DFT results

Q: What does PBEsol ΔSCF on r2SCAN+rVV10 geometries give for a surface Zn atom (bonded to 3 O; 1.6 Å below the adsorbate-free surface's top heavy atom; one of 2 alike) beside intact adsorbed aniline on ZnO(0001) (wurtzite, hydroxylated, 5.6 bridging OH/nm²) (coverage 0.92 per nm²) (remark: the slab has an unscreened polarization field; the slab's own field lowers the top's lines by roughly 0.2 eV against the substrate's; a bond of the surface opens)?
A: The Zn 2p3/2 CLS relative to the substrate component is 0.64 eV.

Q: What does PBEsol ΔSCF on r2SCAN+rVV10 geometries give for a Zn atom (bonded to 2 C, and to O and Zn of the surface) of intact adsorbed ZnMe2 on bare amorphous InGaZnO4 (coverage 0.86 per nm²) (remark: its lab check passed, but had no case like this; one small patch, and a learned potential made the glass; at best metastable, as a reacted form is lower)?
A: The Zn 2p3/2 CLS relative to the substrate component is 0.92 eV.